Calculated properties

BeMgCd$_{2}$Te$_{4}$ (No. 111)
functional: SCAN
remark: doubtful: it includes the strain energy of another functional's geometry
formation energy per atom: -0.6 eV per atom